Calculated properties

With SOGGA, we obtain for the rubidium magnesium gold telluride RbMgAuTe2 (space group Cmme) (remark: doubtful) a directionally averaged hole effective mass (harmonic mean) of 0.553 m_e.
With DFT-LDA, we obtain for Sn2Ge2RuP4 (space group P1) a directionally averaged hole effective mass (harmonic mean) of 1.228 m_e.
Calculations on the cesium calcium iodide Cs2CaI4 (space group I4/mmm) with TASK (remark: doubtful) yield a directionally averaged hole effective mass (harmonic mean) of 2.235 m_e.
Calculations on PbSrSeO6 (space group P312) with TASK yield a directionally averaged hole effective mass (harmonic mean) of 5.062 m_e.
With vdW-DF3-opt1, we obtain for Ca2Rb2PAs (space group P4mm) a directionally averaged hole effective mass (harmonic mean) of 1.025 m_e.
With HLE17, we obtain for the sodium beryllium phosphide NaBeP (space group P-6m2) a directionally averaged hole effective mass (harmonic mean) of 0.729 m_e.
With DFT-LDA, we obtain for the silver lutetium bromide Ag3LuBr6 (space group R3) (remark: doubtful) a directionally averaged hole effective mass (harmonic mean) of 1.856 m_e.
Calculations on As4Se3SBr4 (space group Cm) with DFT-LDA yield a directionally averaged hole effective mass (harmonic mean) of 0.983 m_e and a mixing energy relative to AsSeBr and AsSBr in the P21/m structure of 0.934 meV/atom.
Calculations on CaSrNBr (space group R-3m) with WC (remark: doubtful) yield a directionally averaged hole effective mass (harmonic mean) of 2.583 m_e.
Calculations on the scandium indium nitride ScInN2 (space group Amm2) with DFT (PBEsol) yield a directionally averaged hole effective mass (harmonic mean) of 0.658 m_e, a Voigt–Reuss–Hill shear modulus of 119.8 GPa, a polycrystalline Young's modulus (Hill) of 298.0 GPa, a Voigt-Reuss-Hill Poisson ratio ν_VRH of 0.244 and a polycrystalline longitudinal sound velocity of 7.344 km/s.
Calculations on CuAg2PS4 (space group I-4) with rSCAN yield a directionally averaged hole effective mass (harmonic mean) of 0.899 m_e.
With r2SCAN meta-GGA, we obtain for HfSiGe2O8 (space group Cmmm) a directionally averaged hole effective mass (harmonic mean) of 1.709 m_e.